DFT results

Zn substituting for Mg in Mg3Co4Si4 [I-43m] (1 in 12) was studied in DFT (PBEsol), where its density of states within about 0.4 eV of the Fermi level equals 0.416 states/eV per atom.
Pb substituting for Sn in PtPd9Sn2 [P4/mmm] (1 in 8) was studied in hybrid DFT (HSE06), where its density of states within about 0.4 eV of the Fermi level equals 0.538 states/eV per atom.